1. α-quartz SiO2(10-10) with 7.6 vicinal silanols per nm², reaction O-H* + Si2Cl6 → O-Si(SiCl3)Cl2* + HCl (first ligand exchange; SiCl3 = trichlorosilyl), A_cell = 1.31 nm²: transition-state theory on HSE06-D3(BJ)//r²SCAN+rVV10 (remark: r2SCAN+rVV10 missed its lab check on barriers) log10 of the barrier-crossing rate in s⁻¹ per vacant site from the gas phase at 100 °C and 1 Torr -1.5, log10 of the barrier-crossing rate in s⁻¹ per vacant site from the gas phase at 200 °C and 1 Torr -1.4, log10 of the barrier-crossing rate in s⁻¹ per vacant site from the gas phase at 300 °C and 1 Torr -1.2, log10 of the barrier-crossing rate in s⁻¹ per vacant site from the gas phase at 400 °C and 1 Torr -1.1, log_10 k(100 °C) for barrier crossing by the adsorbed reactant (k in s⁻¹) 3.1, log_10 k(200 °C) for barrier crossing by the adsorbed reactant (k in s⁻¹) 4.9